Calculated properties

cubic BaGaPt(110) surface (P2_13) by r²SCAN -> work function 2.16 eV